First-principles data

r²SCAN predicts that GeLa$_2$Nb$_2$O$_{12}$Th (No. 15) (temperature: 600) has a lattice contribution to the thermal conductivity at 600 K, maximized over direction (Boltzmann equation, r2SCAN functional) of 1.58 W/m·K, a mean κ$_{lat}$ at 600 K with no phonon–isotope scattering (r2SCAN phonon BTE) of 1.46 W/m·K, a four-phonon scattering rate of heat-carrying phonons normalized to their total rate at 600 K (Boltzmann equation, r2SCAN functional) of 21.9 %, a phonon mean free path at which the normalized cumulative κ$_L$ reaches 0.5 (BTE with r2SCAN, T = 600 K) of 4.1 nm, a lattice thermal conductivity κ$_a$ at 600 K from r2SCAN BTE calculations of 1.57 W/m·K and a κ$_{lat}$,b (600 K, BTE, r2SCAN) of 1.37 W/m·K.